Calculated properties

According to LC-ωPBE-D3(BJ)/SMD//B3LYP-D4, the aqueous cleavage of the Hf-N bond of HfF3-NH2 (a cluster model of the oxidised surface of a nitride of Hf) by HF2⁻ (3 further explicit waters, etchant at 1 mol/L, a path on which the metal first binds the new group) (remark: this method missed its lab check; the metal has fewer neighbors than in many solids, so may react far more easily than its film; the metal may hold too few waters; ωB97M-V's barriers on metals are below measured ones) has a Gibbs energy barrier at 25 °C (largest rise from the reactants or any minimum reached first) of 50.4 kJ/mol and a log10 of the Eyring rate per bond in s⁻¹ (25 °C, 1 mol/L of etchant) of 4.0.
According to PBEsol, the band of the W-O stretch of O bonded to Ru and W (one mode per cell) at the reacting site after the step WF6 → WF5* + F* on Ru(0001) covered by a quarter monolayer of hcp-hollow O in a (2×2) structure (1.0 nm² surface cell) (remark: not checked against measurements; the product may have lower forms) has an infrared intensity (per cell, field normal to the surface) of 22 km/mol.
At the r²SCAN+rVV10 level, one CH4 molecule in TiSi₂O₆ glass (at one cell's bottleneck, in a ring of 2 Ti, 5 Si and 7 O atoms, centred 1.8 Å from the nearest atom of the undisturbed glass, closest contact H to O 1.99 Å) (remark: not checked against measurements; a learned potential made the glass; bonds of the glass change; a lower path may be missing) shows a barrier to permeation (highest point of the easiest path through the glass, relative to the free gas) of 1.42 eV, a barrier to diffusion (highest point of the easiest path through the glass, relative to the lowest site) of 1.73 eV and a zero-point correction to the barrier to permeation of 0.13 eV.
At the r²SCAN+rVV10 level, one Hf atom on free-standing monolayer 1H-MoSe2 with O in place of one Se of the upper face (where it lands from above, in a periodic sheet of 81 atoms) shows a highest filled level relative to the vacuum (on the atom's side) of -4.32 eV and a lowest empty level relative to the vacuum (on the atom's side) of -3.91 eV.
At the r2SCAN level, an extra C atom in amorphous W4N (in one cell, at the highest saddle of the easiest endless path, with nearby atoms W 1.94, W 1.96, W 2.22, W 2.28, W 2.30 Å away) (remark: a learned potential made the glass) shows a Bader charge of C of -1.50 e, a rough partial volume of C of 10.0 Å³ and a largest displacement of a host atom (one of W) of 0.56 Å.
At the HSE06 ΔSCF level, a Zn atom (bonded to 3 O at 1.93 to 2.09 Å and 1 N at 1.95 Å; bonded to the added N; 1.4 Å into the amorphous InGaZnO4 from the interface) at an O vacancy with added N (charge -1; 2.2 Å into the amorphous InGaZnO4 from the interface) in a stack of amorphous SiO₂ on an amorphous InGaZnO₄ substrate (structural model 2) (remark: atoms' shifts narrowly missed their lab check; one small model of the interface; includes a wider rearrangement of the stack) shows a core-level Zn 2p binding-energy shift (relative to the same atom without the defect) of -0.60 eV.
At the PBEsol on r²SCAN geometries level, Sc on Ta's site in TaN (P-6m2) (rich limits set by the pure elements or spontaneous vacancies, ignoring other compounds) (remark: not checked against measurements) shows a solution energy (Ta-rich, Sc from bulk Sc) of -0.09 eV and a solution energy (N-rich, Sc from bulk Sc) of -2.76 eV.
At the r²SCAN molecular dynamics level, one impact of a neutral 50 eV Ar atom on pristine W(110) (polar angle of incidence 55°, impact parameters of 1.26 Å and 1.01 Å with respect to two first-layer W atoms, surface temperature 0 K, depth counted downward from the top host atom) (remark: one trajectory, not a mean) shows a gain in potential energy (at 0.8 fs) of -0.03 eV, a gain in potential energy (at 5 fs) of -0.02 eV, a gain in potential energy (at 9.2 fs) of 0.01 eV, a gain in potential energy (at 13.4 fs) of 0.10 eV, a gain in potential energy (at 17.6 fs) of 0.46 eV and a gain in potential energy (at 21.8 fs) of 1.23 eV.
According to rev-vdW-DF2, AlI₃ on Al-terminated Al₃Ti(110) with 15.0 F atoms per nm² preadsorbed (supercell area of 1.4 nm²) (remark: the surface itself rearranges; it may split as it lands; the layer has a lower arrangement that the search missed; may include a further rebuilding of the surface) has a Al-I bond length within the adsorbate of 2.52 Å.
According to rev-vdW-DF2, AlH3Cl adsorbed on Al/Cu-terminated θ-CuAl2(101) (remark: this method missed its lab check; some starts fell apart, so it may be short-lived) has a formation energy (against Al(s), HCl(g) and H2(g)) of -1.57 eV.
At the HSE06 ΔSCF on r²SCAN geometries level, a Ge-for-Y substitution complexed with an Al-for-Y substitution in cubic Y₂O₃ (charge -1, on the Y site with 6 O at 2.25 to 2.33 Å and the Y site with 6 O at 2.28 Å, atom: Ge with 3 O at 1.90 to 2.04 Å, part of the defect) (remark: such values missed their lab check) shows a core-level Ge 2p binding-energy shift (relative to Ge on Y's site at charge +1) of -2.02 eV.
According to transition-state theory on PBEsol with r²SCAN+rVV10's prefactor, a single P adatom on Pt(100) (remark: the same calculation in r2SCAN+rVV10 missed its lab check on barriers) has a rate per path of hopping in the easiest direction (25 °C) of 5.5e-12 s⁻¹, a rate per path of hopping in the easiest direction (100 °C) of 3.6e-07 s⁻¹, a rate per path of hopping in the easiest direction (250 °C) of 0.11 s⁻¹ and a rate per path of hopping in the easiest direction (400 °C) of 130 s⁻¹.
At the rev-vdW-DF2 level, an ordered monolayer of the carboxylic acid C9H18O2 (R-COOH → RCOO* + H*, R = octyl, H* on a surface anion) on uncovered (110) surface of TiO₂ with the rutile structure (Γ = 3.49 molecules nm⁻², 2/cell) (remark: this kind of calculation missed its lab check; sensitive to the slab's thickness; such changes were mostly too negative) shows a change in work function on coating (the step in the vacuum level, with no band bending) of -1.36 eV.
According to PBEsol on r²SCAN geometries, a Pt-for-B substitution in ZrB₂ (zirconium boride) (P6/mmm) (chemical potentials bounded by the elemental phases or spontaneous vacancy formation, competing compounds not considered) (remark: not checked against measurements; may not be converged with the cell's size) has a solution energy (Zr-rich, Pt from bulk Pt) of 2.15 eV and a solution energy (B-rich, Pt from bulk Pt) of 3.77 eV.
According to DD-PBE0 on HSE06 geometries, Na on Al's site in wurtzite AlN (P63mc) (charge 0, spin 1, about Cs symmetry, nucleus: Na with 4 N at 2.15 to 2.21 Å, part of the defect, 2.21 Å from the atom with the most spin) (remark: the isotropic part lacks core polarization) has an isotropic ²³Na hyperfine coupling a of -7.24 MHz and an axial ²³Na hyperfine coupling b (A∥ = a + 2b) of -6.38 MHz.
According to HSE06-D3(BJ)//r²SCAN+rVV10 with a ωB97M-V cluster correction, the etch step (*Si)SiF3 + Br(g) → *Si• + SiBrF3(g) (Br• breaking the last Si-Si back bond; once the site has reacted with 2 F2) on (110) surface of silicon with one F atop every top-layer Si atom (1.25 nm² supercell) (remark: not checked against measurements; without the halogen atom's spin-orbit coupling) has an adsorption energy before reaction (negative if bound) of -0.16 eV.
According to r²SCAN with a full core hole, an O atom (neighbours Zn at 1.92 Å (which has 4 O), Zn at 1.92 Å (4 O), Zn at 1.96 Å (4 O), In at 2.15 Å (6 O); 2.64 Å from the defect) at an O vacancy (charge +2; the missing O was bonded to 1 Ga and 2 Zn; nearest metals Zn at 2.3 Å, Zn at 2.4 Å, Ga at 2.5 Å, Zn at 2.9 Å and Ga at 3.0 Å) in amorphous oxide with a metal composition of In:Ga:Zn = 1:3:6 (remark: such values missed their lab check; a learned potential made the glass) has a shift of the onset of the O K-edge absorption (relative to the same atom without the defect) of -0.21 eV and a shift of the centroid of the O K-edge absorption (relative to the same atom without the defect) of -0.02 eV.
According to r2SCAN, O substituting for C at an undissociated 60° dislocation in C (Fd3̄m) (Burgers vector 1/2⟨110⟩, line along ⟨110⟩, glide plane (111), core structure: glide set, with a 5/7 ring and its core atoms paired along the line, one defect per 10.1 Å of line) (remark: this method missed its lab check in Si) has a binding energy to the dislocation (positive if they attract, Fermi level 0.06 eV above the valence band) of 4.05 eV and a binding energy to the dislocation (positive if they attract, Fermi level 3.38 eV above the valence band) of 5.16 eV.
At the PBEsol ΔSCF on r²SCAN geometries level, a F-for-N substitution complexed with a Cd-for-Ga substitution in GaN (gallium nitride) (charge +1, atom: N with 3 Ga at 1.89 to 1.92 Å and 1 Cd at 2.13 Å, 2.1 Å from the defect) (remark: such values missed their lab check) shows a core-level N 1s binding-energy shift (relative to the perfect crystal) of -0.16 eV.
According to r²SCAN+rVV10//rev-vdW-DF2, atomic Si adsorbed on Si-terminated NiSi2(111) precovered with 15.6 Si per nm² (1.15 nm² cell) (remark: the same calculation in rev-vdW-DF2 missed its lab check on clean surfaces; the surface itself rearranges) has a formation energy (against SiH4(g) and H2(g)) of 1.08 eV and a change in adsorption energy from the clean surface (positive if weaker) of 1.07 eV.
According to HSE06-D3(BJ)//r²SCAN+rVV10, the reaction Zn(PMe3)* + PMe3(g) → Zn(PMe3)2* at the added Zn atom (originally bonded to 5 F) on ZnF₂ (110) with one ZnF₂ unit added (1.65 nm² supercell) (remark: not checked against measurements; a state may be metastable) has a reaction energy of the ligand's uptake of -1.23 eV.
According to r2SCAN, an O atom (bonded to 2 In and 1 Ga; 3.18 Å from the defect) at an O vacancy with one H 3.7 Å away (charge -1; as H on metal; the missing O was bonded to 1 In, 1 Ga and 1 Zn; the metals nearest to the vacant site are In at 2.2 Å, In at 2.6 Å, Ga at 3.3 Å, Zn at 3.6 Å and Ga at 3.8 Å) in amorphous oxide with a metal composition of In:Ga:Zn = 2:1:1 (remark: such values missed their lab check; a learned potential made the glass; it may ionize in a larger cell; metals trap two of the electrons, and in HSE06 such forms are almost never as stable as charge +1; includes a lasting rearrangement of the glass) has a quadrupole coupling C_Q of ¹⁷O of 4.59 MHz and a field-gradient asymmetry η of 0.60.
At the ωB97M-V/C-PCM//B3LYP-D4 level, the aqueous cleavage of the Ge-Ge bond of Ge(GeH3)(OH)2-GeH3 (a cluster model of germanium) by HF (4 further explicit waters, etchant at 1 mol/L, associative path) (remark: this method missed its lab check) shows a Gibbs energy of the reactant complex relative to the separated reactants (25 °C) of 16.9 kJ/mol, a Gibbs energy of the first intermediate relative to the separated reactants (adduct, 25 °C) of 50.1 kJ/mol, a Gibbs energy of the second transition state relative to the separated reactants (Ge-Ge breaks, 25 °C) of 135.4 kJ/mol, a Gibbs energy of the second intermediate relative to the separated reactants (with the bond broken and a new group on the center, 25 °C) of 139.3 kJ/mol and a Gibbs energy of the product complex relative to the separated reactants (25 °C) of 7.0 kJ/mol.
At the LAK on r²SCAN geometries level, an H atom (of a hydroxyl; nearest O at 0.991 and 1.85 Å; its O has In at 2.14 Å (which has 5 O), In at 2.30 Å (5 O), In at 2.34 Å (5 O)) at an O vacancy holding two H (charge +2; as one H on metal and a hydroxyl; the missing O was bonded to 4 In; nearest metals In at 2.1 Å, In at 2.3 Å, In at 2.5 Å, In at 2.6 Å and Ga at 3.3 Å) in amorphous oxide with a metal composition of In:Ga:Zn = 4:1:1 (remark: such values missed their lab check, which had only other elements; a learned potential made the glass) shows a quadrupole coupling C_Q of ²H of 0.217 MHz and a field-gradient asymmetry η of 0.07.